Crystal & Space group & System & Theory & Remark & Electron affinity [eV] \\
\hline
tetragonal SrHF (strontium hydride fluoride) & P4/nmm, No. 129 & (101) facet, 13.3 Å slab & LDA & - & 2.2 \\
ordered GaTe₀.₅Se₀.₅ & - & neutral Te vacancy in a sheet, simulation box of 32 atoms & r²SCAN & - & 4.2 \\
monoclinic InBi₂S₄Cl & C2/m, No. 12 & (010) facet, 9.7 Å slab & HSE & - & 3.8 \\
tetragonal SnCs₂Cl₄Br₂ & I4/mmm, No. 139 & (100) facet, 15.0 Å slab & N12 & - & 4.4 \\
VCsS₃ & - & (100) thin film, ≈10-Å-thick layer, indices in the ordered crystal's lattice basis & HSE & doubtful: this k-mesh is coarse for a metal & 4.4 \\
tetragonal GaIn₄NAs₄ & I4̄, No. 82 & (100) facet, 9.1 Å slab & r²SCAN & - & 4.0 \\
monoclinic Ba₂GeO₂Te₂ & P2₁/m, No. 11 & (010) facet, 15.9 Å slab & HSE & - & 3.5 \\
tetragonal GaInAg₂Te₄ & I4̄2m, No. 121 & (100) facet, 9.4 Å slab & r²SCAN & - & 4.2 \\
monoclinic Sn₃Se₄ & C2/m, No. 12 & (001) facet, 6.2 Å slab & r²SCAN+rVV10 & - & 4.1 \\
rhombohedral ordered MgSe₀.₅Te₀.₅ & R3̄m, No. 166 & (101̄0) facet, 10.4 Å slab & sX-LDA & - & 4.2 \\
tetragonal ordered Mg₀.₅Cd₀.₅S & P4̄m2, No. 115 & (100) facet, 14.2 Å slab & r²SCAN+D4 & - & 3.7 \\
cubic GaAuZr & F4̄3m, No. 216 & (110) facet, 4.4 Å slab & HSE & - & 3.8 \\
orthorhombic Ag₂CaGeS₄ & I222, No. 23 & (100) facet, 13.5 Å slab & HSE & - & 4.5 \\
SrTeO4 & P2/c & (010) surface, 12.1 Å film & LDA & - & 3.7 \\
AuCoF6 & P-1 & sheet, 3 layers & rVV10 & - & 7.8 \\
orthorhombic ordered Hg₀.₅Zn₀.₅Te & Pmn2₁, No. 31 & (100) facet, 4.4 Å slab & LDA & - & 3.6 \\